Computed values

| Formula | Symmetry | Theory | Result |
|---|---|---|---|
| monoclinic ordered BBr1.5I1.5 | Pm, monoclinic | BLYP+D3(BJ) | V/N 31.0 Å3/atom |
| tetragonal ordered W0.625Mo0.375 | P4/mmm, tetragonal | SevenNet-l3i5 (machine-learned potential) | shear modulus (VRH average) 74.39 GPa; E_VRH 206.3 GPa; elastic stiffness constant C11 412.4 GPa; elastic stiffness constant C12 244.6 GPa; elastic stiffness constant C13 249.0 GPa; elastic stiffness constant C33 413.6 GPa |